First-principles data

With GW (G0W0@PBE), we obtain for Ba2H3NO6 [P-62m] a calculated band-gap energy of 5.78 eV.